{"formula": "CsK3I4", "sg": "Pm-3m", "xc": "PBEsol+D3", "harmonic average of the effective mass of holes over crystal directions [m_e]": 0.918}
{"formula": "SnSi3O8", "sg": "Immm", "xc": "SCAN", "harmonic average of the effective mass of holes over crystal directions [m_e]": 1.341}
{"formula": "O3-LiCoO2", "case": "under an applied pressure of 15 GPa", "xc": "DFT-PBEsol", "remark": "doubtful", "harmonic average of the effective mass of holes over crystal directions [m_e]": 3.022}
{"formula": "zinc-blende BP", "sg": "F-43m", "case": "+2.4% uniaxial strain parallel to [001]", "xc": "DFT (LDA)", "harmonic average of the effective mass of holes over crystal directions [m_e]": 0.279, "E(ε) − E(0) [meV per atom]": 6.467, "uniaxial tensile stress (negative in compression) [GPa]": 7.854}
{"formula": "zinc-blende CdTe", "case": "under an applied pressure of 1 GPa", "measured": "CdTe (zincblende, F-43m) at ambient pressure: hole mass 0.66 m_e (77 K)", "xc": "DFT-PBE", "harmonic average of the effective mass of holes over crystal directions [m_e]": 0.148}
{"formula": "zinc-blende AlAs", "sg": "F-43m", "case": "+0.5% uniaxial strain along [001]", "xc": "PBE+D3(BJ)", "harmonic average of the effective mass of holes over crystal directions [m_e]": 0.238, "E(ε) − E(0) [meV per atom]": 0.133, "uniaxial tensile stress (negative in compression) [GPa]": 0.375}
{"formula": "3C-SiC", "sg": "F-43m", "measured": "hole mass 0.45 m_e (3C)", "xc": "rSCAN", "harmonic average of the effective mass of holes over crystal directions [m_e]": 0.467}
{"formula": "InAlP2", "sg": "P-4m2", "case": "(100) in-plane biaxial strain of +2.4%", "xc": "DFT-PBEsol", "harmonic average of the effective mass of holes over crystal directions [m_e]": 0.231, "arithmetic mean of the Voigt and Reuss shear moduli [GPa]": 37.95, "modulus of elasticity (Hill average) [GPa]": 95.50, "E(ε) − E(0) [meV per atom]": 11.96, "average in-plane normal stress (+ tensile, − compressive) [GPa]": 3.450}
{"formula": "zinc-blende InP", "sg": "F-43m", "case": "under an applied pressure of 6 GPa", "measured": "InP (sphalerite, F-43m) at ambient pressure: hole mass 0.4 m_e", "xc": "DFT-r2SCAN", "harmonic average of the effective mass of holes over crystal directions [m_e]": 0.196}
{"formula": "K4ZnAs2", "sg": "R-3m", "case": "under an applied pressure of 0.5 GPa", "xc": "DFT-r2SCAN", "remark": "doubtful", "harmonic average of the effective mass of holes over crystal directions [m_e]": 2.320}
{"formula": "antifluorite Li2Se", "xc": "DFT-r2SCAN", "harmonic average of the effective mass of holes over crystal directions [m_e]": 0.619}
{"formula": "rorisite (CaFCl)", "sg": "P4/nmm", "xc": "DFT (LDA)", "remark": "doubtful", "harmonic average of the effective mass of holes over crystal directions [m_e]": 1.428}
{"formula": "ZrO2", "sg": "P42/nmc", "case": "+2% uniaxial strain parallel to [110]", "xc": "DFT-PBE", "remark": "doubtful", "harmonic average of the effective mass of holes over crystal directions [m_e]": 1.417}
{"formula": "rock-salt BaS", "sg": "Fm-3m", "case": "+2% biaxial strain in the (001) plane, other dimensions held", "xc": "PBE+D3(BJ)", "harmonic average of the effective mass of holes over crystal directions [m_e]": 0.572, "E(ε) − E(0) [meV per atom]": 8.275, "average in-plane normal stress (+ tensile, − compressive) [GPa]": 2.068}
{"formula": "CdZnTe2", "sg": "P-4m2", "xc": "DFT-PBE", "harmonic average of the effective mass of holes over crystal directions [m_e]": 0.150}
{"formula": "Al3PAs2", "sg": "P3m1", "case": "-1% biaxial strain in the (10-10) plane", "xc": "WC", "harmonic average of the effective mass of holes over crystal directions [m_e]": 0.291}
{"formula": "famatinite InGa3As4", "xc": "DFT-r2SCAN", "harmonic average of the effective mass of holes over crystal directions [m_e]": 0.094}
{"formula": "CsAu3Te2", "sg": "P-3m1", "xc": "MS2", "harmonic average of the effective mass of holes over crystal directions [m_e]": 0.876}
{"formula": "wurtzite ZnTe", "sg": "P63mc", "case": "at 1.5 GPa", "measured": "ZnTe (F-43m) at ambient pressure: hole mass 0.65 m_e (298 K)", "xc": "GLLB-SC", "harmonic average of the effective mass of holes over crystal directions [m_e]": 0.275}
{"formula": "RbLiO", "sg": "P4/nmm", "xc": "DFT (LDA)", "remark": "doubtful", "harmonic average of the effective mass of holes over crystal directions [m_e]": 1.349}
{"formula": "B2 RbI", "xc": "SCAN", "harmonic average of the effective mass of holes over crystal directions [m_e]": 0.914}
{"formula": "rhombohedral NaN3", "case": "+2% uniaxial strain parallel to [0001]", "xc": "DFT (LDA)", "harmonic average of the effective mass of holes over crystal directions [m_e]": 2.022, "E(ε) − E(0) [meV per atom]": 1.530, "uniaxial tensile stress (negative in compression) [GPa]": 1.939}
{"formula": "LiYSe2", "sg": "R-3m", "xc": "WC", "harmonic average of the effective mass of holes over crystal directions [m_e]": 0.600}
{"formula": "GaAl2N3", "sg": "I4/mmm", "xc": "DFT-r2SCAN", "harmonic average of the effective mass of holes over crystal directions [m_e]": 0.732}
{"formula": "MgCN2", "sg": "R-3m", "xc": "DFT-r2SCAN", "harmonic average of the effective mass of holes over crystal directions [m_e]": 1.171}
{"formula": "zinc-blende GaP", "sg": "F-43m", "case": "under an applied pressure of 8 GPa", "measured": "GaP (sphalerite, F-43m) at ambient pressure: hole mass 0.67 m_e", "xc": "DFT (LDA)", "harmonic average of the effective mass of holes over crystal directions [m_e]": 0.224}
{"formula": "Al2PAs", "sg": "P-4m2", "case": "(001) in-plane biaxial strain of -1%", "xc": "DFT-PBEsol", "harmonic average of the effective mass of holes over crystal directions [m_e]": 0.282, "arithmetic mean of the Voigt and Reuss shear moduli [GPa]": 42.67, "modulus of elasticity (Hill average) [GPa]": 109.2, "elastic stiffness c11 [GPa]": 150.1, "elastic stiffness c12 [GPa]": 35.21}
{"formula": "MgAl2O4 spinel", "sg": "Fd-3m", "case": "-3% uniaxial strain along [001]", "xc": "DFT-PBEsol", "remark": "doubtful", "harmonic average of the effective mass of holes over crystal directions [m_e]": 7.010}
{"formula": "Al3PSb2", "sg": "I-4m2", "case": "+3.38% [001]/[100] shear strain", "xc": "LAK", "harmonic average of the effective mass of holes over crystal directions [m_e]": 0.255}
{"formula": "TiSnC2", "sg": "P-4m2", "xc": "DFT-PBEsol", "harmonic average of the effective mass of holes over crystal directions [m_e]": 0.620, "arithmetic mean of the Voigt and Reuss shear moduli [GPa]": 53.07, "modulus of elasticity (Hill average) [GPa]": 142.3, "elastic stiffness c11 [GPa]": 266.8, "elastic stiffness c12 [GPa]": 70.45}
{"formula": "Ba4Se3O", "sg": "Pm-3m", "xc": "DFT-PBEsol", "harmonic average of the effective mass of holes over crystal directions [m_e]": 1.168, "arithmetic mean of the Voigt and Reuss shear moduli [GPa]": 25.01, "modulus of elasticity (Hill average) [GPa]": 63.03, "maximum zone-centre vibrational frequency of the computational cell [cm-1]": 144.5, "polycrystalline Poisson's ratio ν (Hill average)": 0.260, "polycrystalline longitudinal sound velocity [km/s]": 3.879}
{"formula": "InGa2AlAs4", "sg": "P-4m2", "case": "at the lattice parameters of InGa2AlP4", "xc": "SCAN", "harmonic average of the effective mass of holes over crystal directions [m_e]": 0.176}